* BeCdHg3S5 (No. 160): HSE06 energy of formation -0.44 eV per atom
* L11 CuNi (No. 166): PBEsol+DMFT largest lasting moment of a d shell in the paramagnet 0.254 μB, largest instantaneous moment of a d shell 1.005 μB, mass enhancement of the quasiparticles 2.017
* MgPt6Cu (No. 225): r²SCAN (remark: doubtful) density of states within about 0.2 eV of the Fermi level 0.770 states/eV per atom
* SnC (No. 156), +0.8% (0001) biaxial strain: HSE06 calculated band gap 1.55 eV
* PbGe5 (P-4m2): HSE06 elastic constant C33 97.62 GPa, elastic constant C44 46.05 GPa, Poisson's ratio (Hill average) 0.237, longitudinal speed of sound in a polycrystal 4.214 km/s, transverse speed of sound in a polycrystal 2.474 km/s, elastic Debye temperature 276.8 K
* WNb (No. 227): r²SCAN electron-phonon coupling constant λ 0.367, electrons' mean free path at 300 K 12.39 nm
* Lu3AlC2F4 (No. 8): r²SCAN mean distance to the nearest neighbour 2.187 Å, lattice constant b 3.420 Å, lattice constant c 5.999 Å, β of the conventional cell 113.6 °
* TiRu (No. 123): r²SCAN density 8.580 g/cm³, mean distance to the nearest neighbour 2.655 Å, lattice constant a 3.066 Å, lattice constant c 3.067 Å, mean distance from the Ru site to its 13 nearest neighbours 2.813 Å